Computed values

We ran r2SCAN on a Si dangling bond (backed by three Si, a centre of the Pb family) near the interface of SiO2 on Si(110) (1.0 Å into the Si from interface 1, Fermi level at the VBM of Si, against H2 molecules) (remark: one site in one model; not checked against measurements) and found that its E_form(q = +1) with respect to the H-passivated site is 1.24 eV, its E_form(q = 0) with respect to the H-passivated site is 1.12 eV and its E_form(q = -1) with respect to the H-passivated site is 1.78 eV.